Simulation summary

[r2SCAN] ordered Ge0.25Si0.75 (space group P-4m2, No. 115), ε_biax = +1.5% in the (001) plane: strain-induced change in total energy = 4.814 meV per atom, mean biaxial stress (tension positive) = 2.514 GPa
[LDA] CaLi2Na2P2 (space group R-3m, No. 166), -2.4% [1-100] uniaxial strain, lateral dimensions fixed: strain-induced change in total energy = 3.545 meV per atom, uniaxial tensile stress (negative in compression) = -2.598 GPa